Calculated properties

| Crystal | Space group | Functional | Compression modulus [GPa] |
|---|---|---|---|
| NaCu3S2 | C2/m | PET-MAD-S 1.6 (machine-learned potential) | 49 |
| Li7TaSe6 | R3 | MACE-MPA-0 (machine-learned potential) | 34 |